mullite-type Bi2Al4O9, zirconium-on-bismuth substitution, substitution level 1/4 by WC (remark: doubtful: the moment doesn't fit the electron count, so bands are partly filled on this k-mesh) → net spin moment of the cell 0.895 μB, largest spin moment on one atom 0.439 μB
BC8 Si, substitutional molybdenum, substitution level 1/64 by PBEsol+SOC (remark: doubtful: the moment doesn't fit the electron count, so bands are partly filled on this k-mesh) → net spin moment of the cell 1.771 μB, largest spin moment on one atom 1.133 μB, largest orbital moment on one atom, in size 0.007 μB
Ga2Al2B3As7 [I-4m2], S substituting for As (site 1 of 4), 7.14% S by r2SCAN → net spin moment of the cell 1 μB, largest spin moment on one atom 0.342 μB
MgCd4ZnTe6 [P3m1, No. 156], antimony-on-tellurium substitution (site 5 of 6), 16.7% Sb doping by PBEsol+D3 (remark: doubtful) → net spin moment of the cell 0.174 μB, largest spin moment on one atom 0.118 μB
scheelite-type ScVO4 [I41/a], Lu substituting for V, 1 in 8 by TASK → net spin moment of the cell 2 μB, largest spin moment on one atom 0.286 μB
Sr2CoTaO6 [Fm-3m, No. 225], potassium-on-strontium substitution, substitution level 1/8 by PBEsol → net spin moment of the cell 1 μB, largest spin moment on one atom 0.193 μB
Rb2CrH5 [P4/mmm, No. 123], neutral chromium vacancy, 32 atoms/cell by r2SCAN+rVV10 (remark: not the ground state) → net spin moment of the cell 10 μB, largest spin moment on one atom 2.807 μB
VN [I41md, No. 109], lead-on-vanadium substitution, substitution level 1/18 by r2SCAN → net spin moment of the cell 0.969 μB, largest spin moment on one atom 0.424 μB
Li2O [Fm-3m], Si substituting for O, 1 in 16 by SCAN → net spin moment of the cell 2 μB, largest spin moment on one atom 0.506 μB
AgBiSBr2 [Cmcm, No. 63], neutral silver vacancy, 30 atoms/cell by N12 (remark: doubtful) → net spin moment of the cell 0.331 μB, largest spin moment on one atom 0.038 μB
ZnTe, hafnium-on-zinc substitution, 25% Hf doping by r2SCAN+D3(BJ) → net spin moment of the cell 1.906 μB, largest spin moment on one atom 0.966 μB
VSn2PtSe8 [P2/m, No. 10], chlorine-on-selenium substitution (next to 1 Pt and 2 Sn), substitution level 1/16 by HSE03 → net spin moment of the cell 3.292 μB, largest spin moment on one atom 1.905 μB
TiAgF6 [P-1], neutral Cu interstitial, 32-atom cell by r2SCAN (remark: doubtful) → net spin moment of the cell 1 μB
SiC2N4 [Pn-3m, No. 224], germanium-on-nitrogen substitution, substitution level 1/16 by PBEsol (remark: doubtful: the cell isn't fully relaxed) → net spin moment of the cell 1 μB, largest spin moment on one atom 0.095 μB
CsSn2Br5 [Fmmm, No. 69], neutral bromine vacancy (4-fold site), 32 atoms/cell by PBEsol+D3 (remark: doubtful) → net spin moment of the cell 0.322 μB, largest spin moment on one atom 0.136 μB
MgAg2TiS4 [I-4, No. 82], arsenic-on-sulfur substitution, substitution level 1/16 by r2SCAN → net spin moment of the cell 1 μB, largest spin moment on one atom 0.284 μB
NaLiCO3 [P-62m, No. 189], nitrogen-on-oxygen substitution (5-fold site), substitution level 1/18 by r2SCAN → net spin moment of the cell 1 μB, largest spin moment on one atom 0.436 μB
Cd2Zn3S5 [Cm, No. 8], neutral cadmium vacancy (site 1 of 2), 30 atoms/cell by r2SCAN (remark: doubtful: the moment doesn't fit the electron count, so bands are partly filled on this k-mesh) → net spin moment of the cell 1.358 μB, largest spin moment on one atom 0.215 μB
Rb4AuI2Cl [P2/m, No. 10], selenium-on-chlorine substitution, substitution level 1/4 by PBEsol → net spin moment of the cell 1 μB, largest spin moment on one atom 0.805 μB
hexagonal LaPO4, tin-on-phosphorus substitution, substitution level 1/6 by r2SCAN+D3(BJ) → net spin moment of the cell 1 μB, largest spin moment on one atom 0.103 μB
BaSrSbI [R3m, No. 160], germanium-on-antimony substitution, substitution level 1/7 by r2SCAN → net spin moment of the cell 0.994 μB, largest spin moment on one atom 0.261 μB
MgVO2 [I41/amd], Mo substituting for V, 1 in 8 by r2SCAN-L → net spin moment of the cell 1 μB, largest spin moment on one atom 2.487 μB
HfSnO4 [I-4m2], Sc substituting for Hf, 1 in 5 by LAK → net spin moment of the cell 1 μB, largest spin moment on one atom 0.117 μB
Li2MnTeO6 [R3], V substituting for Te, 1 in 4 by r2SCAN+rVV10 → net spin moment of the cell 11 μB, largest spin moment on one atom 2.597 μB
In8Te2Se3S3, neutral selenium antisite on the indium site (site 7 of 8) in a sheet, 32 atoms/cell by HSE06 → net spin moment of the cell 1 μB, largest spin moment on one atom 0.339 μB
Ca4Ir [Pm-3m], Fe substituting for Ir, 1 in 8 by HSE06 (remark: doubtful) → net spin moment of the cell 3.236 μB
In5NP2As2 [Cm, No. 8], neutral indium vacancy (site 3 of 5), 30 atoms/cell by r2SCAN+D3(BJ)-ATM → net spin moment of the cell 0.926 μB, largest spin moment on one atom 0.099 μB
RbLaTl2Br6 [R3, No. 146], selenium-on-bromine substitution (2-fold site), 16.7% Se doping by rVV10 → net spin moment of the cell 0.971 μB, largest spin moment on one atom 0.397 μB
Zn2HfO4 [Imma, No. 74], neutral hafnium vacancy, 28 atoms/cell by PBEsol → net spin moment of the cell 3.993 μB, largest spin moment on one atom 0.457 μB
Nb3Ni5Sb5 [C2], neutral Ni-on-Nb antisite (site 2 of 2), 26-atom cell by PBEsol+SOC (remark: doubtful) → net spin moment of the cell 0.928 μB
Ga3P2As [P63mc, No. 186], neutral phosphorus vacancy (site 1 of 2), 36 atoms/cell by r2SCAN (remark: doubtful) → net spin moment of the cell 0.250 μB, largest spin moment on one atom 0.027 μB
BaOsTeO6 [P312, No. 149], neutral lithium interstitial defect, 27 atoms/cell by r2SCAN → net spin moment of the cell 5 μB, largest spin moment on one atom 1.370 μB